Relaxed structures from a DFT study of these cases:
- an O vacancy with added 2 H near the interface of SiO2 on the polar faces of 4H-SiC
- an O vacancy near the interface of SiO2 on the polar faces of 4H-SiC

They can include metastable forms and reference structures, such as a clean host or a free molecule. Learned potentials proposed many of the starting structures, and made any amorphous part.

A periodic cell (C91H10O62Si120, net moment 2 μB), relaxed in r2SCAN:
283
Lattice="11.0972 0 0 -0.4268 11.089 0 -0.8096 0.6209 25.9901" pbc="T T T"
C 4.067 4.641 0.488
C 4.96 1.637 0.613
C 3.17 7.628 0.608
C 10.863 0.124 0.734
C 7.973 1.05 0.728
C 1.899 2.387 0.743
C 0.974 5.309 0.714
C 6.161 6.867 0.681
C 8.275 9.048 0.656
C 2.331 10.568 0.739
C 10.024 3.057 0.767
C 7.042 3.896 0.768
C 9.187 6.078 0.799
C 0.188 8.295 0.79
C 5.322 9.818 0.752
Si 3.643 2.899 1.208
Si 2.758 5.855 1.158
Si 6.609 2.181 1.34
Si 5.744 5.133 1.279
Si 7.857 7.335 1.325
Si 4.883 8.087 1.312
Si 1.901 8.823 1.326
Si 9.986 9.51 1.347
Si 7.044 10.328 1.259
Si 4.051 11.048 1.335
Si 1.47 0.666 1.361
Si 0.614 3.583 1.368
Si 8.747 4.324 1.378
Si -0.222 6.591 1.425
Si 9.646 1.372 1.479
C 3.63 2.893 3.149
C 2.756 5.838 3.121
C 1.474 0.666 3.246
C 6.603 2.149 3.231
C 5.736 5.108 3.187
C 7.881 7.319 3.218
C 4.885 8.067 3.203
C 1.911 8.8 3.219
C 10.002 9.52 3.24
C 7.041 10.308 3.185
C 4.047 11.032 3.222
C 9.609 1.387 3.32
C 0.624 3.606 3.253
C 8.743 4.353 3.257
C -0.219 6.567 3.282
Si 3.193 1.171 3.84
Si 5.318 3.382 3.838
Si 2.346 4.116 3.814
Si 7.446 5.591 3.85
Si 4.456 6.333 3.818
Si 1.499 7.065 3.845
Si 6.6 8.564 3.831
Si 3.614 9.301 3.85
Si 6.179 0.427 3.855
Si 0.216 1.891 3.914
Si 8.306 2.629 3.89
Si 10.45 4.838 3.891
Si 9.585 7.801 3.879
Si 0.623 10.021 3.863
Si 8.734 10.751 3.892
C 3.189 1.157 5.747
C 5.319 3.367 5.746
C 2.341 4.107 5.736
C 4.463 6.324 5.731
C 1.491 7.056 5.747
C 6.601 8.549 5.74
C 3.615 9.289 5.748
C 6.178 0.41 5.756
C 0.203 1.885 5.794
C 8.303 2.622 5.779
C 10.443 4.834 5.778
C 7.45 5.581 5.753
C 9.588 7.795 5.769
C 0.625 10.015 5.761
C 8.731 10.751 5.78
Si 1.485 0.652 6.393
Si 9.585 1.391 6.405
Si 6.593 2.131 6.396
Si 3.617 2.874 6.381
Si 0.634 3.611 6.397
Si 8.731 4.346 6.396
Si 5.742 5.089 6.377
Si 2.765 5.826 6.377
Si -0.222 6.561 6.386
Si 7.877 7.307 6.38
Si 4.891 8.05 6.366
Si 1.912 8.782 6.377
Si 10.015 9.521 6.393
Si 7.022 10.266 6.395
Si 4.043 11.012 6.382
C 1.481 0.647 8.283
C 9.581 1.388 8.293
C 6.592 2.12 8.295
C 3.616 2.861 8.28
C 0.628 3.603 8.291
C 8.732 4.333 8.286
C 5.745 5.078 8.277
C 2.761 5.817 8.274
C -0.228 6.552 8.278
C 7.877 7.297 8.271
C 4.891 8.04 8.26
C 1.909 8.773 8.267
C 10.014 9.519 8.277
C 7.021 10.261 8.287
C 4.04 11.001 8.28
Si 7.878 0.896 8.938
Si 4.889 1.629 8.944
Si 1.912 2.375 8.92
Si 10.016 3.107 8.934
Si 7.027 3.839 8.924
Si 4.035 4.582 8.914
Si 1.057 5.323 8.921
Si 9.154 6.054 8.91
Si 6.166 6.809 8.899
Si 3.191 7.541 8.908
Si 0.198 8.279 8.895
Si 8.303 9.024 8.904
Si 5.313 9.76 8.915
Si 2.334 10.498 8.902
Si -0.662 11.247 8.912
C 7.881 0.89 10.849
C 1.912 2.372 10.817
C 10.018 3.096 10.847
C 7.026 3.823 10.825
C 4.032 4.576 10.812
C 1.056 5.314 10.826
C 9.145 6.032 10.807
C 6.163 6.803 10.79
C 3.193 7.536 10.814
C 0.193 8.267 10.776
C 8.3 9.019 10.792
C 5.311 9.752 10.819
C 2.328 10.489 10.786
C -0.667 11.246 10.804
C 4.888 1.617 10.873
Si 1.477 0.639 11.396
Si 5.75 5.072 11.401
Si -0.246 6.539 11.407
Si 7.872 7.284 11.402
Si 1.897 8.766 11.404
Si 10.018 9.507 11.392
Si 7.019 10.246 11.444
Si 9.587 1.381 11.498
Si 6.607 2.111 11.511
Si 3.605 2.866 11.486
Si 0.629 3.589 11.471
Si 8.724 4.305 11.489
Si 2.765 5.813 11.454
Si 4.898 8.031 11.461
Si 4.019 10.958 11.466
C 1.486 0.632 13.249
C 5.748 5.063 13.251
C -0.26 6.53 13.28
C 7.881 7.289 13.27
C 1.878 8.759 13.275
C 10.027 9.498 13.26
C 7.014 10.248 13.333
C 9.603 1.368 13.448
C 6.602 2.092 13.444
C 3.601 2.874 13.435
C 0.632 3.571 13.386
C 8.715 4.268 13.422
C 2.771 5.826 13.364
C 4.91 8.023 13.4
C 3.998 10.919 13.38
Si 3.171 1.106 13.928
Si 7.448 5.567 13.907
Si 4.517 6.278 13.936
Si 1.426 7.052 13.896
Si 9.59 7.772 13.861
Si 0.625 10.002 13.87
Si 8.748 10.704 13.915
Si 6.122 0.349 13.977
Si 0.248 1.827 13.979
Si 5.342 3.38 13.957
Si 2.295 4.138 14.038
Si 10.427 4.819 13.966
Si 6.643 8.516 13.967
Si 3.54 9.16 14.024
Si 8.315 2.557 14.225
H 1.241 7.117 15.339
O 9.506 7.895 15.496
O 0.702 10.168 15.516
O 8.764 10.462 15.543
O 3.002 0.995 15.568
O 0.505 1.626 15.628
O 5.455 3.646 15.577
O 4.752 6.166 15.569
O 6.96 8.55 15.601
O 3.303 8.818 15.633
O 5.546 11.352 15.598
O 2.082 4.367 15.663
H 8.026 1.141 16.098
Si 8.461 8.977 16.135
Si 1.579 0.493 16.2
C 8.12 2.229 16.179
H 7.096 2.579 16.317
Si 5.189 4.926 16.536
H -0.265 1.912 17.118
Si 2.409 5.045 17.109
O 2.371 6.657 17.077
Si 3.028 8.141 17.107
Si 4.953 11.289 17.091
H 3.664 10.635 17.209
O 3.914 4.577 17.468
O 6.316 5.219 17.649
O 5.168 1.713 17.657
O 8.691 9.036 17.705
O 4.477 8.042 17.812
O 1.287 11.448 17.795
Si 8.899 2.4 17.932
O 5.961 10.303 17.927
O 10.37 1.755 17.954
O 2.018 8.994 18.048
O 8.925 4 18.222
O 1.516 4.462 18.321
O 9.065 6.609 18.628
Si 5.512 8.922 18.68
Si 8.375 8.034 18.927
Si 1.464 10.252 18.908
O 6.762 7.966 19.023
Si 4.689 2.241 19.123
O 8.225 1.671 19.31
O 3.12 2.603 19.31
Si 6.019 5.02 19.275
Si 8.88 5.162 19.328
O 5.583 3.49 19.561
O 0.032 9.978 19.583
Si 1.957 3.657 19.676
H 5.007 5.941 19.782
O 7.428 5.208 20.048
O 4.788 9.365 20.046
O 5.028 0.99 20.069
O 2.485 10.591 20.14
O 0.65 2.9 20.258
O 8.96 8.642 20.285
O 10.015 4.914 20.442
Si 4.044 10.676 20.617
Si 10.028 9.76 20.747
Si 8.596 1.307 20.878
O 2.432 4.695 20.866
O 9.18 11.113 21.027
Si -0.475 3.613 21.198
O 9.429 2.574 21.5
O 1.033 6.758 21.742
O 7.277 1.029 21.851
O -0.314 9.101 22.038
Si 1.623 5.293 22.152
O 4.5 10.73 22.168
O 0.377 4.255 22.453
Si 0.153 7.71 22.72
Si 5.672 11.611 22.892
O 9.946 6.838 23.184
O 2.507 5.535 23.496
O 5.286 1.636 23.733
O 1.103 7.988 24.014
O 8.836 4.482 24.089
O 6.295 10.747 24.101
O 4.11 3.723 24.197
O 3.917 8.178 24.249
O 2.683 1.583 24.334
O 9.746 2.042 24.261
O 5.079 6.005 24.291
O 6.646 8.297 24.259
O 2.409 10.131 24.325
O 8.777 10.356 24.318
O 0.033 11.298 24.304
Si 9.589 5.906 24.451
Si 3.671 5.195 24.58
Si 4.136 2.217 24.696
Si 2.426 8.572 24.744
Si 5.312 7.529 24.802
Si 7.331 9.717 24.771
Si 1.529 11.342 24.884
Si 9.653 11.647 24.85
Si 8.803 3.135 25.023
O 7.45 2.158 25.32
O -0.095 5.697 25.269
O 8.537 6.78 25.338
H 1.004 3.019 25.637
H 4.488 10.451 25.645
H 6.261 4.503 25.664
H -0.64 8.861 25.685

A periodic cell (C91H10O62Si120, charge +2), relaxed in HSE06:
283
Lattice="11.0972 0 0 -0.4268 11.089 0 -0.8096 0.6209 25.9901" pbc="T T T"
C 4.062 4.648 0.506
C 4.957 1.645 0.634
C 3.163 7.636 0.628
C 7.971 1.064 0.746
C 0.967 5.316 0.728
C 6.154 6.876 0.705
C 8.268 9.06 0.678
C 10.859 0.136 0.762
C 1.896 2.395 0.768
C 10.019 3.065 0.797
C 7.037 3.905 0.792
C 9.183 6.087 0.811
C 0.183 8.305 0.815
C 5.318 9.828 0.774
C 2.327 10.578 0.764
Si 3.641 2.907 1.221
Si 2.752 5.862 1.17
Si 5.737 5.142 1.292
Si 7.852 7.344 1.336
Si 4.876 8.096 1.326
Si 1.897 8.833 1.342
Si 7.041 10.343 1.275
Si 1.465 0.675 1.38
Si 6.605 2.19 1.359
Si 0.611 3.592 1.387
Si 8.742 4.334 1.395
Si -0.226 6.599 1.442
Si 9.979 9.52 1.363
Si 4.047 11.058 1.351
Si 9.642 1.38 1.502
C 2.752 5.846 3.137
C 3.626 2.901 3.167
C 5.731 5.116 3.205
C 7.876 7.328 3.235
C 4.879 8.077 3.222
C 1.906 8.809 3.239
C 7.036 10.318 3.204
C 4.042 11.041 3.242
C 1.47 0.674 3.268
C 9.604 1.396 3.345
C 6.598 2.158 3.252
C 0.62 3.614 3.275
C 8.738 4.363 3.278
C -0.223 6.576 3.302
C 9.997 9.529 3.26
Si 3.189 1.181 3.848
Si 5.313 3.391 3.844
Si 2.343 4.125 3.82
Si 4.451 6.342 3.822
Si 1.496 7.074 3.85
Si 6.595 8.575 3.834
Si 6.174 0.436 3.863
Si 0.212 1.9 3.923
Si 8.301 2.638 3.897
Si 10.446 4.847 3.898
Si 7.439 5.6 3.853
Si 9.58 7.81 3.884
Si 3.609 9.311 3.856
Si 0.618 10.03 3.871
Si 8.728 10.758 3.9
C 2.338 4.115 5.749
C 4.458 6.333 5.742
C 6.596 8.559 5.75
C 6.173 0.418 5.77
C 3.185 1.166 5.761
C 0.199 1.893 5.81
C 8.297 2.63 5.793
C 5.314 3.375 5.759
C 10.439 4.843 5.792
C 7.444 5.59 5.765
C 1.488 7.064 5.759
C 9.584 7.804 5.781
C 3.61 9.299 5.761
C 0.621 10.024 5.775
C 8.726 10.758 5.795
Si 1.482 0.66 6.392
Si 9.58 1.398 6.4
Si 6.587 2.139 6.391
Si 3.612 2.882 6.379
Si 0.631 3.618 6.391
Si 8.726 4.354 6.386
Si 5.735 5.098 6.37
Si 2.762 5.835 6.372
Si -0.225 6.571 6.376
Si 7.871 7.318 6.37
Si 4.886 8.06 6.359
Si 1.908 8.791 6.374
Si 10.011 9.53 6.389
Si 7.017 10.275 6.392
Si 4.038 11.021 6.381
C 1.476 0.655 8.294
C 9.575 1.394 8.301
C 6.586 2.126 8.304
C 3.612 2.868 8.291
C 0.625 3.61 8.3
C 8.727 4.341 8.292
C 5.739 5.085 8.285
C 2.758 5.826 8.281
C -0.229 6.562 8.282
C 7.872 7.308 8.274
C 4.886 8.051 8.264
C 1.906 8.781 8.274
C 10.01 9.528 8.285
C 7.015 10.27 8.295
C 4.035 11.01 8.289
Si 7.872 0.902 8.931
Si 4.883 1.636 8.942
Si 1.911 2.379 8.91
Si 10.013 3.109 8.908
Si 7.018 3.843 8.898
Si 4.027 4.588 8.902
Si 1.057 5.332 8.902
Si 9.152 6.068 8.875
Si 6.157 6.821 8.878
Si 3.187 7.551 8.898
Si 0.197 8.291 8.88
Si 8.298 9.037 8.889
Si 5.307 9.77 8.908
Si 2.331 10.507 8.897
Si -0.666 11.255 8.906
C 1.914 2.375 10.825
C 7.016 3.826 10.826
C 4.022 4.579 10.818
C 1.056 5.32 10.823
C 9.145 6.048 10.795
C 6.155 6.813 10.782
C 3.189 7.543 10.812
C 0.192 8.279 10.776
C 8.296 9.033 10.792
C 5.304 9.761 10.818
C 2.323 10.498 10.787
C -0.674 11.255 10.807
C 7.876 0.897 10.851
C 4.883 1.626 10.884
C 10.017 3.097 10.851
Si 7.863 7.309 11.343
Si 1.472 0.639 11.39
Si 0.64 3.588 11.421
Si 8.72 4.311 11.368
Si 5.73 5.082 11.351
Si 2.767 5.827 11.447
Si -0.235 6.559 11.355
Si 4.887 8.047 11.449
Si 1.899 8.778 11.396
Si 10.014 9.518 11.382
Si 7.006 10.255 11.437
Si 9.576 1.373 11.499
Si 6.6 2.103 11.512
Si 3.605 2.87 11.494
Si 4.011 10.965 11.465
C 1.478 0.638 13.243
C 5.747 5.065 13.243
C -0.256 6.531 13.279
C 7.875 7.29 13.259
C 1.871 8.765 13.267
C 10.021 9.493 13.252
C 7.006 10.249 13.326
C 6.602 2.092 13.446
C 0.622 3.569 13.396
C 2.778 5.832 13.362
C 4.902 8.033 13.388
C 3.988 10.925 13.381
C 9.59 1.366 13.452
C 3.594 2.887 13.456
C 8.711 4.281 13.519
Si 10.438 4.814 13.64
Si 7.441 5.574 13.576
Si 3.159 1.107 13.938
Si 4.514 6.304 13.938
Si 1.453 7.067 13.898
Si 9.588 7.784 13.855
Si 0.621 10.008 13.868
Si 8.737 10.69 13.915
Si 6.11 0.343 13.986
Si 0.234 1.8 13.986
Si 5.346 3.367 13.97
Si 6.617 8.533 13.96
Si 3.53 9.17 14.029
Si 2.296 4.159 14.057
Si 8.295 2.505 14.272
H 1.221 7.124 15.333
O 4.804 6.168 15.547
O 9.486 7.858 15.478
O 0.684 10.175 15.504
O 8.758 10.43 15.533
O 2.98 0.992 15.567
O 0.498 1.629 15.62
O 5.535 3.69 15.562
O 6.965 8.516 15.574
O 3.289 8.803 15.621
O 5.547 11.348 15.597
O 1.986 4.414 15.653
H 8.072 1.104 16.121
Si 8.453 8.952 16.137
Si 1.564 0.489 16.212
C 8.121 2.196 16.196
H 7.085 2.509 16.335
Si 5.179 4.932 16.546
O 2.374 6.668 17.048
H -0.26 1.972 17.122
Si 2.377 5.06 17.112
Si 3.021 8.155 17.119
Si 4.942 11.282 17.097
H 3.654 10.621 17.176
O 3.878 4.548 17.396
O 5.145 1.706 17.64
O 6.286 5.242 17.657
O 8.681 9 17.695
O 4.469 8.054 17.81
O 1.27 11.435 17.796
O 10.38 1.788 17.95
O 5.948 10.297 17.923
Si 8.899 2.401 17.965
O 2.001 8.998 18.041
O 8.894 4.008 18.203
O 1.51 4.487 18.332
O 9.044 6.596 18.632
Si 5.5 8.926 18.697
Si 8.363 8.021 18.942
Si 1.448 10.245 18.925
O 6.75 7.969 19.024
Si 4.672 2.236 19.113
O 8.243 1.667 19.323
O 3.111 2.623 19.287
Si 6.004 5.018 19.292
Si 8.866 5.151 19.338
O 5.576 3.483 19.525
O 0.019 9.971 19.591
Si 1.954 3.67 19.69
H 4.982 5.931 19.793
O 5.006 0.983 20.046
O 7.413 5.199 20.051
O 4.773 9.369 20.052
O 2.477 10.585 20.139
O 0.653 2.904 20.254
O 8.954 8.639 20.283
O 10.001 4.885 20.435
Si 4.032 10.68 20.627
Si 10.022 9.748 20.764
Si 8.6 1.297 20.902
O 2.434 4.703 20.869
O 9.169 11.096 21.034
Si -0.469 3.602 21.208
O 9.445 2.555 21.51
O 1.032 6.751 21.76
O 7.269 1.035 21.851
O -0.322 9.082 22.044
Si 1.627 5.291 22.164
O 4.497 10.751 22.166
O 0.383 4.249 22.448
Si 0.155 7.701 22.74
Si 5.67 11.62 22.902
O 9.952 6.831 23.213
O 2.51 5.52 23.507
O 5.286 1.635 23.751
O 1.109 7.99 24.025
O 8.83 4.488 24.127
O 6.301 10.749 24.097
O 4.126 3.729 24.224
O 9.731 2.048 24.291
O 5.072 6.018 24.315
O 3.913 8.192 24.276
O 6.643 8.305 24.293
O 2.397 10.14 24.35
O 0.028 11.32 24.333
O 2.685 1.592 24.361
O 8.777 10.364 24.355
Si 9.585 5.909 24.481
Si 3.672 5.198 24.595
Si 4.138 2.222 24.713
Si 5.305 7.54 24.823
Si 2.421 8.583 24.761
Si 7.328 9.727 24.789
Si 1.525 11.355 24.905
Si 9.649 11.658 24.878
Si 8.796 3.14 25.053
O -0.105 5.703 25.307
O 7.446 2.165 25.364
O 8.541 6.786 25.37
H 1.001 3.023 25.663
H 6.256 4.512 25.687
H -0.645 8.873 25.711
H 4.484 10.46 25.668

A periodic cell (C91H10O62Si120, charge +1, net moment 1 μB), relaxed in HSE06:
283
Lattice="11.0972 0 0 -0.4268 11.089 0 -0.8096 0.6209 25.9901" pbc="T T T"
C 4.066 4.642 0.501
C 4.963 1.639 0.629
C 3.167 7.63 0.624
C 7.976 1.059 0.742
C 0.972 5.311 0.725
C 6.159 6.87 0.7
C 8.272 9.055 0.673
C 10.864 0.13 0.758
C 1.9 2.389 0.763
C 10.024 3.06 0.792
C 7.042 3.9 0.787
C 9.187 6.082 0.806
C 0.187 8.299 0.81
C 5.323 9.822 0.769
C 2.332 10.572 0.759
Si 3.646 2.901 1.22
Si 2.756 5.856 1.17
Si 5.742 5.136 1.291
Si 7.857 7.339 1.335
Si 4.881 8.09 1.324
Si 1.901 8.827 1.341
Si 7.045 10.337 1.274
Si 4.052 11.052 1.349
Si 1.47 0.67 1.379
Si 6.61 2.184 1.358
Si 0.616 3.586 1.386
Si 8.747 4.329 1.394
Si -0.222 6.593 1.44
Si 9.984 9.514 1.361
Si 9.647 1.375 1.5
C 2.756 5.84 3.132
C 6.603 2.152 3.248
C 3.631 2.895 3.161
C 5.735 5.11 3.2
C 7.881 7.322 3.23
C 4.884 8.07 3.217
C 1.911 8.803 3.234
C 7.041 10.312 3.199
C 4.048 11.035 3.237
C 1.475 0.668 3.263
C 9.609 1.39 3.34
C 0.625 3.608 3.27
C 8.743 4.357 3.273
C -0.219 6.57 3.297
C 10.001 9.523 3.255
Si 3.194 1.175 3.847
Si 5.318 3.385 3.844
Si 2.347 4.119 3.821
Si 4.456 6.336 3.822
Si 6.6 8.568 3.834
Si 6.179 0.43 3.863
Si 0.217 1.894 3.924
Si 8.306 2.632 3.898
Si 10.45 4.841 3.899
Si 7.444 5.594 3.854
Si 1.5 7.068 3.85
Si 9.585 7.804 3.885
Si 3.614 9.305 3.856
Si 0.623 10.024 3.871
Si 8.733 10.753 3.901
C 2.342 4.109 5.744
C 4.462 6.326 5.737
C 6.601 8.552 5.745
C 6.178 0.412 5.764
C 3.189 1.159 5.755
C 0.203 1.887 5.805
C 8.302 2.625 5.788
C 5.319 3.369 5.753
C 10.443 4.836 5.787
C 7.449 5.584 5.76
C 1.492 7.058 5.754
C 9.588 7.798 5.777
C 3.614 9.292 5.755
C 0.625 10.018 5.769
C 8.731 10.753 5.79
Si 1.486 0.654 6.393
Si 9.585 1.393 6.404
Si 6.592 2.133 6.393
Si 3.617 2.876 6.38
Si 0.635 3.613 6.397
Si 8.731 4.349 6.391
Si 5.741 5.091 6.372
Si 2.765 5.828 6.375
Si -0.221 6.563 6.382
Si 7.876 7.31 6.373
Si 4.891 8.053 6.36
Si 1.912 8.784 6.375
Si 10.016 9.523 6.391
Si 7.022 10.269 6.393
Si 4.042 11.014 6.381
C 1.481 0.648 8.287
C 9.581 1.391 8.297
C 6.591 2.12 8.296
C 3.616 2.861 8.283
C 0.628 3.604 8.296
C 8.732 4.335 8.287
C 5.744 5.079 8.278
C 2.761 5.819 8.275
C -0.226 6.554 8.278
C 7.878 7.3 8.271
C 4.89 8.044 8.259
C 1.91 8.774 8.268
C 10.015 9.521 8.279
C 7.02 10.263 8.29
C 4.04 11.003 8.282
Si 7.878 0.897 8.932
Si 4.888 1.63 8.939
Si 1.913 2.375 8.914
Si 10.016 3.108 8.924
Si 7.026 3.838 8.906
Si 4.032 4.582 8.902
Si 1.058 5.324 8.913
Si 9.157 6.058 8.89
Si 6.163 6.813 8.88
Si 3.19 7.543 8.899
Si 0.2 8.282 8.886
Si 8.303 9.029 8.89
Si 5.312 9.763 8.907
Si 2.335 10.5 8.895
Si -0.661 11.249 8.907
C 7.882 0.891 10.845
C 1.914 2.372 10.814
C 7.027 3.821 10.816
C 4.026 4.573 10.809
C 1.058 5.313 10.82
C 9.148 6.038 10.796
C 6.16 6.806 10.777
C 3.193 7.536 10.807
C 0.195 8.268 10.769
C 8.301 9.026 10.787
C 5.311 9.754 10.812
C 2.328 10.491 10.781
C -0.668 11.249 10.801
C 4.888 1.618 10.872
C 10.019 3.095 10.852
Si 5.737 5.07 11.347
Si 7.873 7.298 11.347
Si 1.478 0.639 11.385
Si 8.731 4.307 11.434
Si 2.764 5.818 11.445
Si -0.236 6.542 11.389
Si 4.892 8.037 11.445
Si 1.898 8.769 11.392
Si 10.023 9.509 11.379
Si 7.014 10.249 11.432
Si 9.585 1.375 11.496
Si 6.606 2.104 11.502
Si 3.605 2.861 11.482
Si 0.637 3.59 11.461
Si 4.017 10.958 11.458
C 1.485 0.632 13.236
C 5.747 5.06 13.234
C 10.026 9.493 13.247
C -0.252 6.527 13.262
C 7.881 7.283 13.256
C 1.878 8.759 13.262
C 7.014 10.244 13.32
C 9.6 1.367 13.445
C 6.607 2.087 13.435
C 3.605 2.876 13.437
C 0.634 3.566 13.372
C 2.779 5.824 13.355
C 4.908 8.026 13.382
C 3.997 10.917 13.372
C 8.717 4.278 13.467
Si 7.454 5.555 13.565
Si 9.61 7.769 13.846
Si 3.167 1.101 13.922
Si 10.456 4.822 13.945
Si 4.513 6.294 13.925
Si 1.435 7.056 13.885
Si 0.627 10.003 13.857
Si 8.747 10.695 13.906
Si 6.119 0.341 13.972
Si 0.25 1.82 13.972
Si 5.349 3.362 13.953
Si 2.294 4.139 14.034
Si 6.627 8.523 13.95
Si 3.535 9.162 14.016
Si 8.306 2.53 14.242
H 1.237 7.111 15.327
O 4.806 6.164 15.54
O 9.491 7.864 15.472
O 0.696 10.167 15.497
O 8.76 10.435 15.526
O 2.992 0.986 15.555
O 0.505 1.621 15.613
O 5.518 3.676 15.553
O 2.054 4.382 15.648
O 6.966 8.52 15.569
O 3.302 8.805 15.615
O 5.552 11.348 15.587
H 8.067 1.116 16.099
Si 8.459 8.954 16.119
Si 1.572 0.485 16.192
C 8.123 2.207 16.178
H 7.088 2.524 16.318
Si 5.185 4.926 16.531
O 2.382 6.66 17.045
H -0.264 1.954 17.088
Si 2.396 5.051 17.096
Si 3.027 8.147 17.102
Si 4.945 11.28 17.08
H 3.658 10.619 17.17
O 3.9 4.563 17.42
O 5.148 1.702 17.636
O 6.304 5.231 17.638
O 8.684 9.005 17.683
O 4.473 8.051 17.806
O 1.28 11.431 17.782
O 10.387 1.793 17.928
Si 8.905 2.402 17.939
O 5.95 10.299 17.915
O 2.01 8.989 18.034
O 8.898 4.004 18.206
O 1.523 4.482 18.32
O 9.052 6.598 18.628
Si 5.506 8.925 18.683
Si 8.369 8.024 18.925
Si 1.46 10.243 18.906
O 6.757 7.971 19.017
Si 4.68 2.236 19.105
O 8.254 1.663 19.309
O 3.119 2.618 19.29
Si 6.012 5.016 19.268
Si 8.868 5.152 19.329
O 5.585 3.482 19.521
O 0.035 9.97 19.586
Si 1.961 3.67 19.675
H 4.99 5.929 19.769
O 5.016 0.988 20.047
O 7.415 5.204 20.041
O 4.787 9.369 20.045
O 2.488 10.584 20.125
O 0.657 2.908 20.243
O 8.96 8.641 20.269
O 10 4.89 20.435
Si 4.042 10.679 20.613
Si 10.03 9.747 20.75
Si 8.608 1.296 20.884
O 2.439 4.699 20.862
O 9.18 11.096 21.027
Si -0.467 3.603 21.195
O 9.451 2.553 21.501
O 7.279 1.032 21.841
O 1.038 6.747 21.757
O -0.319 9.077 22.035
Si 1.632 5.284 22.156
O 4.503 10.748 22.157
O 0.386 4.245 22.44
Si 0.158 7.698 22.733
Si 5.678 11.616 22.89
O 9.957 6.827 23.209
O 2.514 5.511 23.501
O 5.293 1.631 23.744
O 1.112 7.988 24.018
O 8.837 4.483 24.122
O 6.308 10.745 24.086
O 4.132 3.723 24.22
O 9.736 2.042 24.287
O 5.074 6.013 24.309
O 3.916 8.186 24.271
O 6.645 8.302 24.289
O 2.401 10.134 24.346
O 0.034 11.316 24.329
O 2.693 1.585 24.355
O 8.782 10.36 24.351
Si 9.59 5.904 24.477
Si 3.676 5.192 24.592
Si 4.146 2.216 24.709
Si 5.308 7.535 24.821
Si 2.424 8.578 24.758
Si 7.331 9.724 24.785
Si 1.53 11.35 24.903
Si 9.654 11.653 24.875
Si 8.802 3.135 25.051
O -0.1 5.699 25.302
O 7.452 2.16 25.358
O 8.544 6.779 25.364
H 1.005 3.017 25.658
H 6.261 4.506 25.683
H -0.641 8.867 25.706
H 4.489 10.455 25.663
